| compound | symmetry | case | method | result |
|---|---|---|---|---|
| HfZrVS6 | R3 | neutral V vacancy, 36-atom cell, from the pure elements | r²SCAN+D3(BJ) | formation enthalpy 6.24 eV |
| Cu2 Sb3 | R$\bar{3}$c, No. 167 | - | PBEsol | formation enthalpy 0.06 eV atom⁻¹ |
| Pt5Ni4 | C2/m | - | mBEEF | net magnetic moment μ 0.60 μ_B/atom |
| Cd3 Pb1 Se4 | Cm, No. 8 | - | r2SCAN | volume 29.4 Å3/atom |